{"compound": "Al1 N1 Zr3", "space_group": "Cmcm", "system": "(110) surface plane, 9.6 Å thick layer", "method": "r2SCAN+SOC", "N(E) within ~0.2 eV of E_F [states/eV per atom]": 0.799}
{"compound": "Bi1 Hf2 Na1 O6", "space_group": "R3", "system": "nitrogen incorporated on the oxygen sublattice (2-fold site), 1/18 substitution", "method": "MACE-MPA-0+D3(BJ) (machine-learned potential)", "substitution energy E_sub [eV]": 4.48}
{"compound": "Mg3 O4 Zn1", "space_group": "Cm", "system": "(010) surface plane, 8.2 Å thick layer", "method": "PBEsol", "CBM depth below vacuum [eV]": 3.08}
{"compound": "HgC4N2H4Br2", "space_group": "C2/m", "system": "(100) surface plane, 11.9 Å thick layer", "method": "HSE06", "remark": "doubtful: this method may have relaxed the cell to another structure than the given one", "surface energy γ [J m⁻²]": 0.03}
{"compound": "bismuth selenide iodide", "space_group": "P2_1/m", "system": "sheet, 1-layer-thick film", "method": "PBEsol+D3(BJ)", "remark": "doubtful: it includes the strain energy of another functional's geometry", "E_form [eV per atom]": -0.45}
{"compound": "Cr1 Ru5 Si4", "space_group": "P4/mmm", "system": "neutral chromium-site vacancy, 40-atom cell, chemical potentials of the pure elements", "method": "PBEsol", "remark": "not the ground state", "defect formation energy [eV]": 1.07}
{"compound": "Ga3 La1 Ru2", "space_group": "P6/mmm", "system": "neutral lanthanum-site vacancy, 36-atom cell, chemical potentials of the pure elements", "method": "r2SCAN+SOC", "defect formation energy [eV]": 3.58}
{"compound": "AgMnZrS4", "space_group": "Imma", "method": "BEEF-vdW", "remark": "not the ground state", "maximum site-projected spin moment [Bohr magnetons]": 3.766}
{"compound": "Zr6CuTe2", "space_group": "P31m", "system": "Cl substituting for Te, 1 in 12", "method": "r2SCAN+SOC", "N(E) within ~0.4 eV of E_F [states/eV per atom]": 0.617}
{"compound": "Cu2 Ga1 Ti3", "space_group": "P4/mmm", "system": "(110) surface plane, 7.9 Å thick layer", "method": "r2SCAN", "N(E) within ~0.2 eV of E_F [states/eV per atom]": 1.208}
{"compound": "In1 S1 Sb3 Te5", "space_group": "Cm", "system": "sheet, 2-layer-thick film", "method": "rVV10", "remark": "doubtful: the gap is so narrow that the bands may be inverted", "electron band mass [m₀]": 0.13}
{"compound": "Hg1 Yb1", "space_group": "Pm-3m", "system": "lutetium incorporated on the ytterbium sublattice, 1/16 substitution", "method": "PBEsol", "unit-cell edge length a [Å]": 3.659, "average nearest-neighbor distance at the 8-coordinate dopant site [Å]": 3.127, "volume change per atom [%]": -0.432}
{"compound": "L10 NbIr", "system": "(101) surface plane, 6.9 Å thick layer", "method": "r2SCAN+SOC", "remark": "doubtful: the cells may differ in a second way, such as a distortion that only some of them made, so their differences needn't come from the stated change", "N(E) within ~0.2 eV of E_F [states/eV per atom]": 0.971}
{"compound": "Sb3 Ti2 Zn1", "space_group": "P-4m2", "system": "neutral titanium-site vacancy, cell size N_atoms = 24", "method": "HSE06", "N(E) within ~0.4 eV of E_F [states/eV per atom]": 0.486}
{"compound": "Bi2 Mn1 O6 Zn1", "space_group": "R3", "system": "cadmium incorporated on the zinc sublattice, 1/4 substitution", "method": "HSE06", "unit-cell edge length a [Å]": 5.580, "c-axis length [Å]": 13.86, "average nearest-neighbor distance at the 6-coordinate dopant site [Å]": 2.239, "volume change per atom [%]": 2.623}
{"compound": "Au1 In2 Ni3", "space_group": "P-6m2", "system": "neutral indium-site vacancy (9-fold site), 36-atom cell, chemical potentials of the pure elements", "method": "LDA", "remark": "doubtful: it includes the strain energy of another functional's geometry", "defect formation energy [eV]": 3.82}